DFT results

| Compound | Space group | Method | Net moment [μB per atom] |
|---|---|---|---|
| CdI2 | R-3m | r2SCAN+rVV10 | 0.00 |
| Sc2Ni2Pb | Cmmm | DFT-r2SCAN | 0.00 |
| rocksalt magnesium sulphide | Fm-3m | DFT-r2SCAN | 0.00 |
| cubic antiperovskite Ca3SiO | - | DFT-PBE | 0.00 |